When Al2SbAs (I-42d) is calculated with r2SCAN+rVV10, the calculated Kane energy of the transition across the least direct gap is 0.00 eV.
When ilmenite-type magnesium titanate (gap: HSE06, wavelength: 589, thickness: 500) is calculated with r2SCAN, the calculated Kane energy of the transition across the least direct gap is 0.01 eV.
When orthorhombic germanium monosulfide (Pnma, no. 62) (gap: HSE06, wavelength: 589, thickness: 500) is calculated with r2SCAN+rVV10, the calculated Kane energy of the transition across the least direct gap is 0.13 eV.
We ran r2SCAN on MoTeSe (P-3m1) and found that its calculated Kane energy of the transition across the least direct gap is 1.60 eV.
When Ba$_{2}$Ge$_{2}$O$_{7}$Zn (P-42$_{1}$m, no. 113) (gap: HSE06, wavelength: 589, thickness: 500) is calculated with r2SCAN, the calculated Kane energy of the transition across the least direct gap is 2.77 eV.
When Br$_{9}$Rb$_{2}$Ta$_{3}$ (C2/m, no. 12) is calculated with r2SCAN, the calculated Kane energy of the transition across the least direct gap is 0.00 eV.
When Cd$_{2}$Se$_{3}$TeZn$_{2}$ (C2, no. 5) is calculated with r2SCAN, the calculated Kane energy of the transition across the least direct gap is 3.76 eV.
We ran r2SCAN+rVV10 on MgSe$_{4}$Zn$_{3}$ (I-42m, no. 121) and found that its calculated Kane energy of the transition across the least direct gap is 12.44 eV.
We ran r2SCAN on O$_{4}$WZn$_{2}$ (Imm2, no. 44) (gap: G0W0, wavelength: 248, thickness: 500) and found that its calculated Kane energy of the transition across the least direct gap is 0.00 eV.
When Al$_{2}$Cu$_{2}$SSe$_{3}$ (C2, no. 5) is calculated with r2SCAN, the calculated Kane energy of the transition across the least direct gap is 1.61 eV.
We ran r2SCAN+U on CuO$_{8}$W$_{2}$Zn (P1, no. 1) and found that its calculated Kane energy of the transition across the least direct gap is 0.01 eV, its calculated height of the onset of absorption above the band gap is 0.12 eV, its birefringence at 589 nm is 0.489 and its refractive index at 589 nm is 2.62.
We ran r2SCAN on tetragonal LaOF (P4/nmm) and found that its calculated Kane energy of the transition across the least direct gap is 0.00 eV.
When orthorhombic scandium molybdate is calculated with r2SCAN, the calculated Kane energy of the transition across the least direct gap is 0.16 eV.
When alpha-copper(II) orthovanadate is calculated with r2SCAN+U, the calculated Kane energy of the transition across the least direct gap is 0.05 eV, the calculated height of the onset of absorption above the band gap is 0.04 eV, the birefringence at 589 nm is 0.367 and the refractive index at 589 nm is 2.64.
We ran r2SCAN on Al$_{2}$Cd$_{3}$Ge$_{3}$O$_{12}$ (Ia-3d, no. 230) (gap: HSE06, wavelength: 589, thickness: 500) and found that its calculated Kane energy of the transition across the least direct gap is 0.00 eV.
When Bi$_{2}$O$_{9}$Si$_{3}$ (P6$_{3}$/m, no. 176) is calculated with r2SCAN, the calculated Kane energy of the transition across the least direct gap is 0.00 eV.
We ran r2SCAN on LiNbO3-type ZnSnO3 (R3c) and found that its calculated Kane energy of the transition across the least direct gap is 0.06 eV.
We ran r2SCAN on AlGeO$_{5}$Y (Pbam, no. 55) and found that its calculated Kane energy of the transition across the least direct gap is 1.51 eV.
We ran r2SCAN+rVV10 on AlInMnS$_{4}$ (I-4, no. 82) and found that its calculated Kane energy of the transition across the least direct gap is 1.10 eV.
We ran r2SCAN+rVV10 on CsSe$_{3}$Te (P2$_{1}$/c, no. 14) and found that its calculated Kane energy of the transition across the least direct gap is 0.40 eV.
When Te2Se (P63mc) is calculated with r2SCAN, the calculated Kane energy of the transition across the least direct gap is 1.81 eV.
We ran r2SCAN+U on CuV2O6 (P-1) (gap: HSE06, wavelength: 589, thickness: 500) and found that its calculated Kane energy of the transition across the least direct gap is 0.10 eV.
We ran r2SCAN on orthorhombic calcium titanate (Pnma, no. 62) and found that its calculated Kane energy of the transition across the least direct gap is 0.55 eV.
When AlCdSSb (R3m, no. 160) is calculated with r2SCAN, the calculated Kane energy of the transition across the least direct gap is 0.82 eV.
We ran r2SCAN on CuAu-ordered AlAs$_{2}$In (P-4m2, no. 115) and found that its calculated Kane energy of the transition across the least direct gap is 10.58 eV.
When Ag$_{2}$CdSSiTe$_{3}$ (P1, no. 1) is calculated with r2SCAN, the calculated Kane energy of the transition across the least direct gap is 2.63 eV.
We ran r2SCAN+U on AsNiO$_{3}$ (P-31m, no. 162) and found that its calculated Kane energy of the transition across the least direct gap is 0.00 eV, its calculated height of the onset of absorption above the band gap is 0.68 eV, its birefringence at 589 nm is 0.220 and its refractive index at 589 nm is 2.19.
When CaNa$_{2}$O$_{12}$P$_{4}$ (P4/nbm, no. 125) (gap: HSE06, wavelength: 589, thickness: 500) is calculated with r2SCAN, the calculated Kane energy of the transition across the least direct gap is 0.00 eV.
We ran r2SCAN+U on Cr$_{2}$O$_{7}$Sr$_{3}$ (I4/mmm, no. 139) and found that its calculated Kane energy of the transition across the least direct gap is 0.00 eV, its calculated height of the onset of absorption above the band gap is 0.40 eV, its birefringence at 589 nm is 0.563 and its refractive index at 589 nm is 2.75.
When Mg$_{3}$Te$_{4}$Zn (P-43m, no. 215) is calculated with r2SCAN, the calculated Kane energy of the transition across the least direct gap is 8.03 eV.
We ran r2SCAN on O$_{20}$SnTi$_{9}$ (C2/m, no. 12) and found that its calculated Kane energy of the transition across the least direct gap is 0.00 eV.
When GeSi7 (P-43m) is calculated with r2SCAN, the calculated Kane energy of the transition across the least direct gap is 0.11 eV.